At the ωB97M-V//r2SCAN+rVV10 level, Pt(MeCp)Me3 adsorbed on β-Si3N4(0001) with 6.0 OH and 6.0 NH per nm² (molecular adsorbate, areal density 0.67 nm⁻²) (remark: not checked against measurements; the surface is metastable, as it has a lower form) shows an adsorption energy, defined as E(adsorbate/surface) − E(surface) − E(free adsorbate) of -0.71 eV.
At the ωB97M-V//r2SCAN+rVV10 level, HF-adsorbed α-cristobalite SiO2 (101) surface, 4.9 single silanol groups/nm² (molecular adsorbate, areal density 0.61 nm⁻²) (remark: the same calculation in r2SCAN+rVV10 missed its lab check) shows an adsorption energy, defined as E(adsorbate/surface) − E(surface) − E(free adsorbate) of -0.63 eV.
At the rev-vdW-DF2 level, BuNH2 adsorbed on bare TiN(100) (molecular adsorbate, areal density 0.86 nm⁻²) (remark: the same calculation in r2SCAN+rVV10 missed its lab check) shows an adsorption energy, defined as E(adsorbate/surface) − E(surface) − E(free adsorbate) of -1.19 eV.
At the vdW-DF2 level, AlMeCl2 adsorbed on bare Rh(111) (molecular adsorbate, areal density 1.01 nm⁻²) (remark: the same calculation in r2SCAN+rVV10 missed its lab check; counts from the monomer, though the vapour can be largely dimers) shows an adsorption energy, defined as E(adsorbate/surface) − E(surface) − E(free adsorbate) of -1.07 eV.
According to r2SCAN+rVV10, MeOH adsorbed on fluorinated bixbyite Y2O3(111), with 3.1 bridging F per nm² (molecular adsorbate, areal density 0.52 nm⁻²) (remark: not checked against measurements) has an adsorption energy, defined as E(adsorbate/surface) − E(surface) − E(free adsorbate) of -1.18 eV.
According to RPBE//rev-vdW-DF2, SiH3N(C(CH3)(NCH3))(CH3) adsorbed on the Cu(111) surface (remark: the same calculation in rev-vdW-DF2 missed its lab check; some starts fell apart, so it may be short-lived) has an energy of adsorption (negative = exothermic) of 0.81 eV and a formation energy relative to CH4(g), NH3(g), SiH4(g) and H2(g) of 6.08 eV.
At the rev-vdW-DF2//r2SCAN+rVV10 level, WCl6(ads) on bare α-phase Al2O3(0001) (molecular adsorbate, areal density 0.73 nm⁻²) (remark: not checked against measurements; at best metastable, as a reacted form is lower in r2SCAN+rVV10) shows an adsorption energy, defined as E(adsorbate/surface) − E(surface) − E(free adsorbate) of -0.91 eV.
At the RPA@PBEsol//r2SCAN+rVV10 level, HfCl4/OH:4H-SiC(0001), with each top-layer Si bonded to a single OH (molecular adsorbate, areal density 1.02 nm⁻²) (remark: not checked against measurements; an idealized termination) shows an adsorption energy, defined as E(adsorbate/surface) − E(surface) − E(free adsorbate) of -0.30 eV.